Computed values

| Compound | Symmetry | System | Theory | Remark | Result |
|---|---|---|---|---|---|
| aqueous conversion of [W(OH)5(H2O)]⁻ (octahedral, triplet) to [W(OH)5]⁻ (trigonal bipyramidal, triplet) | - | balanced by liquid water | ωB97M-V/SMD//B3LYP-D4 with 12 explicit outer waters and a learned potential's vibrations | not checked against measurements; unsure by about 10 kJ/mol | ΔG° at 25 °C 7.0 kJ/mol |
| freestanding (011)-oriented HfO2 thin film 8 cation layers thick, cut from the ferroelectric orthorhombic Pca2_1 phase | - | polar axis c, with 1 HCl taken up on each face per 37 Å² cell | PBEsol on r2SCAN+rVV10 geometries | not checked against measurements; it may have no barrier to the lower form; sensitive to the arrangement of H; only metastable | vacuum level difference between the polar faces (positive minus negative) -2.11 eV |
| the third transition state in the aqueous cleavage of the Ge-Ge bond of Ge(GeH3)(OH)2-GeH3 (a cluster model of germanium) by water (helped by F⁻) | - | 3 further explicit waters, etchant at 1 mol/L, direct path with no adduct; at this point: H transfer | B3LYP-D4/C-PCM | - | distance between the central Ge and the leaving Ge 4.226 Å; imag. freq. (abs. value) 801 cm⁻¹ |
| ring-opening reaction of cyclo[C(CHC)CCCHCHCH]* to adsorbed CCHCHCHC(C)CHC over Ru(0001) | - | - | rev-vdW-DF2 | - | r‡(C–C), breaking bond 1.96 Å; magnitude of the imaginary vibrational wavenumber at the saddle point, slab kept rigid 377 cm⁻¹; net charge on the adsorbate at the saddle point (Bader partitioning) -1.22 e; ZPE difference between transition state and initial state -0.10 eV |
| interstitial H near the interface of h-BN on monolayer MoS2 | - | 3.6 Å into the h-BN from interface 2, bonded to 1 N at charge +1, bonded to 2 B at charge -1 | TASK | one site in one model; one charge is only metastable; includes a wider rearrangement of the stack; not converged with the cell's size; the same calculation in HSE06 missed its lab check | trap energy above the valence band of 1L MoS2, +1/0 transition 3.25 eV; trap energy above the valence band of 1L MoS2, +1/-1 transition 2.38 eV |
| gas-phase dissociative ionization e⁻ + Ta(NtBu)(NEt2) → Ta(NtBu) + NEt2⁺ (rearranged) + 2 e⁻ | - | - | PBE0-D3(BJ)//ωB97X-D3(BJ) | not checked against measurements | thermochemical onset at 0 K 8.86 eV |
| O-site F in amorphous Ga-Zn mixed oxide ([Ga]:[Zn] = 1:5) | - | mean over 4 sites with 3 Zn around the defect's anion, Fermi level at the conduction band minimum, against ½F2 and ½O2 | HSE06 | a learned potential made the glass; not checked against measurements | formation energy in charge state +1 -0.35 eV |
| Si(NH2)2(OH)-NH2 + H2O reaction in aqueous solution (Si–N cleavage, silicon nitride cluster model) | - | 3 further explicit waters, in pure water, associative path | ωB97M-V/SMD//B3LYP-D4 | this method missed its lab check; ωB97M-V's Si-N barriers are far below those from measured etch rates | gas-phase electronic energy component of the Gibbs free energy of activation at 25 °C 79.2 kJ/mol; ΔΔG‡_solv (continuum model, 25 °C) -68.5 kJ/mol; ΔZPE term of the free-energy barrier ΔG‡ at 25 °C 3.9 kJ/mol; thermal enthalpy part of the Gibbs energy barrier at 25 °C -3.7 kJ/mol; entropy correction (-TΔS) to the Gibbs activation energy at 25 °C 48.6 kJ/mol |
| Br⁻ + GeBrI2⁺ ion-pair channel of gas-phase GeBr2I2 under electron impact | - | - | r2SCAN-D4//ωB97X-D3(BJ) | not checked against measurements | thermochemical onset at 0 K 7.39 eV |
| bare W(110) | - | reaction HfCpCl3 → C5H4Cl3Hf* + H* (by C-H scission; HfCpCl3 = trichloro(cyclopentadienyl)hafnium) at a full inhibitor layer of bis(dimethylamino)dimethylsilane (bound by SiMe2(NMe2)2 → SiC4H12N* + C2H6N*; 1.3 per nm²), 1.48 nm² cell | r2SCAN+rVV10 | the inhibitors move aside, over an unknown barrier | net Bader charge of the reacting C atom at the TS -0.32 e; net Bader charge of the reacting H atom at the TS -0.08 e |
| Co(PF3)3* → Co(PF3)2* + PF3* on Si-terminated CoSi2(111) | - | - | r2SCAN+rVV10//rev-vdW-DF2 | this method puts whole depositions too far uphill | ΔE of reaction with adsorbates at infinite separation -1.54 eV |
| Hf(NEtMe)4 adsorbed on Si(100)-(2×1), with one Cl on each dimer atom | - | coverage 0.42 per nm², intact | HSE06-D3//r2SCAN+rVV10 | not checked against measurements; the gap nearly closes, so it's sensitive to the cell and method | adsorption energy E_ads (negative = exothermic) -0.73 eV |
| calcium- and titanium-codoped wurtzite GaN, with 16.7% and 16.7% of cation sites occupied, respectively | - | (0001) film at 0% biaxial strain, one quasi-random Ga32Ca8Ti8N48 cell | r2SCAN+rVV10 | not checked against measurements | clamped static relative permittivity perpendicular to the c axis 11.67; ε∥(0) for E ∥ c at fixed strain 13.84 |
| amorphous In-Ga-Zn oxide (In:Ga:Zn = 1:4:1) | - | O atom (bonded to 1 In and 2 Ga at 1.86 to 2.23 Å), defect-free, quenched sample 1 | LAK on r2SCAN geometries | such values missed their lab check; a learned potential made the glass; the sign means little, as η is near 1 | C_Q (e²qQ/h) of ¹⁷O -2.02 MHz |
| reaction of adsorbed HI with adsorbed O to give adsorbed OH and adsorbed I on the Si-terminated (111) surface of NiSi2 | - | - | harmonic transition-state theory on rev-vdW-DF2 | this method missed its lab check on barriers; the path may rise further; only an estimate, as no saddle converged | log10 k_fwd (s⁻¹ per site, unit coverages) at 200 °C 11.8; log10 k_fwd (s⁻¹ per site, unit coverages) at 300 °C 11.9; log10 k_fwd (s⁻¹ per site, unit coverages) at 400 °C 12.0; log10 of the backward rate constant in site⁻¹ s⁻¹ at 300 °C and unit coverages -5.5 |
| TiSi | Pnma | Ti vacancy | PBEsol + transition-state theory with r2SCAN vibrations | the same calculation in r2SCAN missed its lab check on diffusion in compounds | log10 Dd ∥ b (defect diffusivity in cm²/s, T = 300 °C) -28.2 |
| Sc-doped monoclinic Hf0.5Zr0.5O2 (P21/c) with Sc on 6.25% of cation sites and charge-compensating vacancies on 1.56% of O sites | - | stress-free, one quasi-random Hf15Zr15Sc2O63 cell | r2SCAN+rVV10 | not checked against measurements | direction-averaged optical permittivity 4.69 |
| the gas-phase dissociative ionization e⁻ + GaCl2(NHtBu) → GaCl2 + NHtBu⁺ (rearranged) + 2 e⁻ | - | - | ωB97M-V//ωB97X-D3(BJ) | not checked against measurements | thermochemical onset at 0 K 8.36 eV |
| the gas-phase dissociative ionization e⁻ + Me2S2 → CH3SSCH2⁺ (rearranged) + H + 2 e⁻ | - | parent molecule: dimethyl disulfide | CCSD(T)//ωB97X-D3(BJ) | not checked against measurements | thermochemical onset at 0 K 10.85 eV |
| α-AlF3(01-12) at its sixfold-coordinated site | - | ligand transfer F* + Si(CH3)4 → CH3* + SiF(CH3)3, which hands CH3 to a top Al atom (originally bonded to 6 F), 1.92 nm² cell | RPBE//r2SCAN+rVV10 | not checked against measurements | reactant adsorption energy before reaction (negative means binding) 0.12 eV; final-state energy before desorption, relative to the separated reactants 1.70 eV; energy of reaction from isolated reactants to desorbed products, with the surface in its most stable structure found 0.48 eV |
| Lu-doped wurtzite AlN with Lu on 8.33% of cation sites | - | (0001) film at +1% biaxial strain, one quasi-random Al44Lu4N48 cell, uniform polarization reversal through the layered hexagonal structure | r2SCAN+rVV10 | - | cell volume per cation at the saddle point 19.45 Å^3; c/a at the transition state 1.387; calculated bandgap energy (at the transition state) 3.31 eV |
| a-InGaZnO4 (cooling rate 270 K/ps) | - | In atom (bonded to 6 O; 3.98 Å from the defect) at an O vacancy (charge +2; the missing O was bonded to 2 In and 2 Zn; nearest metals In at 2.2 Å, In at 2.4 Å, Zn at 2.7 Å, Zn at 2.9 Å and Zn at 3.1 Å) | LAK on r2SCAN geometries | such values missed their lab check, which had only other elements; a learned potential made the glass; the sign means little, as η is near 1 | ¹¹⁵In NMR quadrupolar coupling parameter C_Q -260 MHz |
| H2 adsorbed on a bare Si0.5Ge0.5(100) slab, p(2×2), dimers buckled | - | coverage 0.82 per nm², intact | r2SCAN+rVV10 | one random arrangement of the alloy | Q_Bader(adsorbate), net -0.01 e; E_vac(after adsorption) − E_vac(before adsorption) -0.01 eV |
| aqueous Ge–Si oxidation reaction between H2O2 and the GeH2(SiH3)–SiH3 molecular cluster model of SiGe | - | 3 further explicit waters, etchant at 1 mol/L, multistep oxidation | PBE0-D3(BJ)/SMD//B3LYP-D4 | this method missed its lab check; the change with temperature is unreliable; ωB97M-V's barriers for Ge and SiGe are far above those from measured etch rates | log10 k (Eyring, per bond, k in s⁻¹, 80 °C, 1 M etchant) -5.9 |
| amorphous In-Ga-Zn oxide (In:Ga:Zn = 2:1:1) | - | H atom (of a hydroxyl; nearest O at 1.004 and 1.61 Å; its O has In at 2.13 Å (which has 6 O), In at 2.18 Å (6 O), In at 2.51 Å (5 O)) at interstitial H (charge -1; as a hydroxyl; nearest metals In at 2.8 Å, In at 2.8 Å, In at 2.9 Å, In at 3.0 Å and In at 3.1 Å) | r2SCAN | such values missed their lab check, which had only other elements; a learned potential made the glass; it may ionize in a larger cell; metals trap two of the electrons, and in HSE06 such forms are almost never as stable as charge +1; includes a lasting rearrangement of the glass | ²H quadrupolar coupling constant (C_Q) 0.185 MHz; quadrupolar asymmetry parameter ηQ 0.04 |
| one Mn atom on free-standing monolayer 1H-MoSe2 with one Mo vacancy | - | - | r2SCAN+rVV10 | this method missed its lab check | binding energy at the most stable site, relative to the free atom (positive = bound) 7.81 eV; energy at the most stable site relative to bulk Mn -4.35 eV; most favorable site energy, adatom on the perfect sheet as reference -6.93 eV |
| isolated Ru atom on substrate-free 1H-MoS2 single layer with a through-thickness S divacancy, one S atom missing from each face at the same lateral site | - | where it lands | r2SCAN+rVV10 | this method missed its lab check | out-of-plane distance from the center plane of the sheet 1.94 Å |
| the sublimation 1/2 Ga2(C8H18As)2(Et)4(s) → GaAsC12H28(g) (C8H18As has SMILES CC(C)(C)[As-]C(C)(C)C) | - | molecular crystal, space group P2/c, 2 formula units per primitive cell, hypothetical packing copied from the In analogue | rev-vdW-DF2 | this method missed its lab check on differences between like compounds | ΔE_ZPE (gas minus crystal) -7.3 kJ/mol |
| β-MoSi2 | - | As substitutional on Si | DD-RSH-CAM + a hydrogenic model with r2SCAN's band mass | an unsure finite-size correction; this method missed its lab check | trap level Et − Ev (+/0) 0.36 eV; trap depth Ec − Et (+/0) 0.00 eV |
| dissociative electron capture by gaseous VO(OH)3 to form the VO(OH)2⁻ anion and neutral OH | - | - | r2SCAN-D4//ωB97X-D3(BJ) | not checked against measurements | thermochemical onset at 0 K 3.29 eV |
| a-Al2O3 (7.2 OH/nm²) | - | reaction MoCl5 → MoCl4* + Cl* at a full inhibitor layer of butyl(dimethylamino)dimethylsilane (bound by SiMe2(nBu)(NMe2) + H* → SiC6H15* + C2H7N; 2.7 per nm²), less one molecule per cell,, 1.11 nm² cell | rev-vdW-DF2//r2SCAN+rVV10 | not checked against measurements; an unconfirmed saddle; one patch of a glass that a learned potential made; the reference layer relaxed to a lower form; the slab has a lower form | transition-state energy referenced to the reactants at infinite separation 0.06 eV; ETS − EIS, with the adsorbed state as initial state (IS) 1.04 eV; increase in TS energy caused by the inhibitor, relative to the uninhibited surface, each at its best site 1.47 eV |
| zinc and zirconium co-doped zinc blende AlN, 16.7 at.% Zn and 16.7 at.% Zr on the cation sublattice | - | stress-free, one quasi-random Al32Zn8Zr8N48 cell | r2SCAN+rVV10 | the same calculation in HSE06 missed its lab check | calculated bandgap energy (counting any defect levels) 2.27 eV |